{"compound": "ordered Hf0.75Zr0.25C", "space_group": "R-3m", "method": "r2SCAN", "transport spin polarization (negative if minority spins dominate) [%]": 0.00, "minimum plasma energy ħω_p over all directions [eV]": 3.59, "highest Drude plasma frequency along any direction [eV]": 3.64, "ρ × λ [10⁻¹⁶ Ω m²]": 28.7, "best-axis ρλ product [10⁻¹⁶ Ω m²]": 28.6, "ρλ figure of merit along the least favorable axis [10⁻¹⁶ Ω m²]": 28.8}